Crystal & Space group & Case & Method & Remark & Average electron effective mass [mₑ] & lab value \\
\hline
Cu3In2AlO6 & C2/m, No. 12 & under an applied pressure of 6 GPa & AM05 & - & 0.48 & - \\
zinc-blende GeC & F-43m & -2.25% biaxial strain in the (110) plane & GFN1-xTB (tight binding) & - & 0.35 & - \\
ordered Ge0.5Si0.5O2 & C2, No. 5 & +4.5% [001] uniaxial strain, lateral dimensions fixed & GLLB-SC & - & 0.70 & - \\
ZrSn2GeSi2N8 & Pm & -1.5% uniaxial strain along [001] & GGA-PBE & - & 0.30 & - \\
Cd2Ga2O5 & P-3m1, No. 164 & - & rev-vdW-DF2 & - & 0.19 & - \\
ordered Ga0.5Al0.5As0.5P0.5 & Cm, No. 8 & +3% uniaxial deformation along [100] & GGA-PBEsol & - & 0.36 & - \\
ordered Mg0.5Zn0.5O & P3m1, No. 156 & +1.5% uniaxial deformation along [0001] & GGA-PBEsol & - & 0.26 & - \\
Li2S & P42/mnm, No. 136 & - & PBEsol+D3(BJ) & - & 0.47 & - \\
ordered Mg0.375Cd0.375Zn0.25S & C2/m, No. 12 & under an applied pressure of 1.5 GPa & vdW-DF-cx & doubtful & 0.27 & - \\
ZrSn2S4Se2 & P3m1, No. 156 & - & PBE+D3(BJ) & - & 0.54 & - \\
ordered Y3Sc0.5In0.5N4 & R-3m, No. 166 & - & GGA-PBEsol & - & 0.27 & - \\
Na2SiO3 & Cmc21 & +2.4% biaxial strain in the (010) plane, other dimensions held & PBEsol+D3 & - & 0.47 & - \\
CaMgAsCl & Pmm2, No. 25 & - & r²SCAN & doubtful: the gap is so narrow that the bands may be inverted & 0.19 & - \\
PbO & - & two-dimensional (2D) nanosheet, lattice fixed to that of SnO & r²SCAN & - & 0.42 & - \\
Ca2OBr2 & Cmmm & - & GGA-PBE & - & 0.34 & - \\
TiRuTe & F-43m, No. 216 & - & GGA-PBE & - & 0.65 & - \\
ordered CdS0.5Se0.25Te0.25 & P3m1, No. 156 & - & SCAN & doubtful: the gap is so narrow that the bands may be inverted & 0.09 & - \\
LiAlSn2O6 & R3 & +1.2% biaxial strain in the (0001) plane & GGA-PBEsol & - & 0.29 & - \\
24R-SiC & R3m & - & r²SCAN & - & 0.46 & SiC (phase not stated): electron mass 0.6 m_e \\
CaCdAsI & Pmm2, No. 25 & lattice fixed to that of CaMgAsI & GGA-PBEsol & - & 0.21 & - \\
ordered Li3P0.5As0.5 & P-6m2, No. 187 & (10-10) plane strained biaxially by +1.5% & SCAN & - & 0.31 & - \\
Mg7S6Se & Imm2, No. 44 & - & GGA-PBEsol & - & 0.24 & - \\
Pb2ZrSnO6 & Amm2, No. 38 & (001) plane strained biaxially by -2% & GGA-PBE & - & 0.34 & - \\
CdZnTe2 & P-4m2 & -1% biaxial strain in the (001) plane & PW91 & - & 0.07 & - \\